Q: What does DFT-r2SCAN give for trigonal BaMgAu2Zn2 (P-3m1) (on the lattice of BaMgAu2Al2)?
A: The ρ(300 K) is 22.8 uOhm cm.

Q: What does DFT-PBEsol give for hexagonal SrCu3Zn2 (P6/mmm)?
A: The ρ(300 K) is 8.4 uOhm cm.

Q: What does DFT-PBEsol give for hexagonal HfTaNi6 (P-6m2)?
A: The ρ(300 K) is 23.9 uOhm cm.

Q: What does DFT-r2SCAN give for orthorhombic Cu3Ni (Pmm2)?
A: The ρ(300 K) is 3.7 uOhm cm.
In the lab, Cu0.75Ni0.25 (alloy, Fm-3m) shows a resistivity of 30.6 μΩ cm (polycrystal, 293 K, annealed, nominal composition).

Q: What does DFT-r2SCAN give for rhombohedral Ba2NiCu (R3m) (on the lattice of Ba2PtCu)?
A: The ρ(300 K) is 42.9 uOhm cm.

Q: What does DFT-PBEsol give for SrCaAuZn (Amm2)?
A: The ρ(300 K) is 23.3 uOhm cm.

Task: estimate the DFT-r2SCAN result for orthorhombic RhAl3 (Cmcm).
Answer: ρ(300 K) 12.4 uOhm cm

Q: What does DFT-PBEsol give for cubic Al3Si (Pm-3m)?
A: The ρ(300 K) is 5.3 uOhm cm.

Task: estimate the DFT-r2SCAN result for tetragonal NbCu (P4/mmm) (on the lattice of NbPt).
Answer: ρ(300 K) 20.5 uOhm cm

Q: What does DFT-r2SCAN give for C15 CaAl2?
A: The ρ(300 K) is 10.1 uOhm cm.

Task: estimate the DFT-PBEsol result for orthorhombic Sc2TiN2 (Immm) (on the lattice of Sc2ZrN2).
Answer: ρ(300 K) 39.8 uOhm cm

Task: estimate the DFT-PBEsol result for rhombohedral Zr2CO (R3m).
Answer: ρ(300 K) 28.5 uOhm cm

Q: What does DFT-r2SCAN give for TaPt3 (Pm-3m) (remark: doubtful)?
A: The ρ(300 K) is 73.2 uOhm cm.

Task: estimate the DFT-r2SCAN result for hexagonal HfCuGa (P-6m2).
Answer: ρ(300 K) 21.7 uOhm cm

Q: What does DFT-r2SCAN give for HfPdAgAl (F-43m)?
A: The ρ(300 K) is 37.1 uOhm cm.

Q: What does DFT-PBEsol give for orthorhombic ScSi (Pnma) (on the lattice of TiSi)?
A: The ρ(300 K) is 14.3 uOhm cm.
Experiment gives unstrained ScSi (Cmcm) a resistivity of 30 μΩ cm (293 K).

Task: estimate the DFT-PBEsol result for monoclinic Si2GeGa (Cm).
Answer: ρ(300 K) 25.7 uOhm cm

Q: What does DFT-r2SCAN give for cubic Lu2AgSn (Fm-3m) (on the lattice of Y2AgSn)?
A: The ρ(300 K) is 69.6 uOhm cm.

Task: estimate the DFT-PBEsol result for tetragonal ZrRu2Sb (P4/mmm).
Answer: ρ(300 K) 50.0 uOhm cm

Q: What does DFT-PBEsol give for D019 WIr3?
A: The ρ(300 K) is 16.3 uOhm cm.

Q: What does DFT-PBEsol give for orthorhombic TiV2Ru (Immm)?
A: The ρ(300 K) is 9.5 uOhm cm.

Q: What does DFT-r2SCAN give for tetragonal W2MoPt (P4/mmm)?
A: The ρ(300 K) is 15.3 uOhm cm.

Task: estimate the DFT-PBEsol result for tetragonal SrAg2GaGe (I4mm).
Answer: ρ(300 K) 16.3 uOhm cm

Task: estimate the DFT-PBEsol result for orthorhombic ZrPtZn2 (Cmcm).
Answer: ρ(300 K) 35.5 uOhm cm

Task: estimate the DFT-PBEsol result for tetragonal PdCu2 (I4/mmm).
Answer: ρ(300 K) 2.3 uOhm cm

Q: What does DFT-PBEsol give for tetragonal Sc4TiO4 (I4/m) (on the lattice of Sc4TiN4)?
A: The ρ(300 K) is 72.0 uOhm cm.

Task: estimate the DFT-PBEsol result for orthorhombic VMoGe4 (Cmmm).
Answer: ρ(300 K) 19.1 uOhm cm

Task: estimate the DFT-r2SCAN result for Mg3Cu2 (P-3m1).
Answer: ρ(300 K) 7.5 uOhm cm

Q: What does DFT-PBEsol give for tetragonal BaMg2AgAu (I4mm)?
A: The ρ(300 K) is 14.4 uOhm cm.

Task: estimate the DFT-PBEsol result for PtZnAg2 (P-6m2).
Answer: ρ(300 K) 5.2 uOhm cm

Task: estimate the DFT-PBEsol result for tetragonal PdNiGe (P4/nmm).
Answer: ρ(300 K) 11.9 uOhm cm

Q: What does DFT-r2SCAN give for orthorhombic Nb4W3Al (Pmmm)?
A: The ρ(300 K) is 17.7 uOhm cm.